Compound & Symmetry & Functional & Mean nearest-neighbour distance of I [angstrom] \\
\hline
Cs₂Pb₂I₃Br₃ & Pmc2₁ & DFT-HSE06 & 3.203 \\